{"formula": "wurtzite AlAs", "sg": "P63mc", "lab value": "AlAs (F-43m): formation enthalpy = -29 kcal/mol", "xc": "r2SCAN", "formation energy [eV/atom]": -0.6}
{"formula": "Mn7SF12", "sg": "No. 1", "xc": "r²SCAN+U+rVV10", "formation energy [eV/atom]": -2.7}
{"formula": "Mg3HfO5", "sg": "No. 7", "xc": "r2SCAN", "formation energy [eV/atom]": -3.2}
{"formula": "MnO (manganese(II) oxide)", "sg": "No. 136", "lab value": "MnO (cubic, Fm-3m): formation enthalpy = -385.1 kJ/mol (298 K)", "xc": "HSE06", "formation energy [eV/atom]": -1.9}
{"formula": "In4WO5", "sg": "No. 4", "xc": "r2SCAN", "formation energy [eV/atom]": -1.5}
{"formula": "NiPd4Cu3", "sg": "No. 229", "xc": "r2SCAN", "formation energy [eV/atom]": -0.1}
{"formula": "Y2Sc3Ni3", "sg": "R3m", "xc": "r2SCAN", "formation energy [eV/atom]": -0.3}
{"formula": "Al(N3)3 (aluminum azide)", "sg": "No. 82", "xc": "r2SCAN", "formation energy [eV/atom]": 0.3}
{"formula": "Ra5Pb2Po2Te2", "sg": "No. 166", "xc": "r2SCAN", "formation energy [eV/atom]": -1.5}
{"formula": "La2FeNi9", "sg": "No. 71", "xc": "r2SCAN", "formation energy [eV/atom]": -0.2}
{"formula": "cubic spinel zinc silicate", "lab value": "Zn2SiO4 (phenakite type, R-3): formation enthalpy = -1636.8 kJ/mol", "xc": "HSE06", "formation energy [eV/atom]": -2.0}
{"formula": "CdFe2S4", "sg": "No. 164", "xc": "r2SCAN", "formation energy [eV/atom]": -0.5}